Computed values

Crystal, Symmetry, Case, Functional, Result
La2TiIr4Ge3, P-4m2, "neutral Ir vacancy (site 2 of 3), 30-atom cell, from the pure elements", MACE-MPA-0 (machine-learned potential), E_form 1.58 eV
Ru2CuAl3, -, "slab model of the (010) surface, parent-cubic {110} orientation, thickness of about 12 Å, with replacement of the outermost ruthenium by tungsten", HISS, work function φ 4.76 eV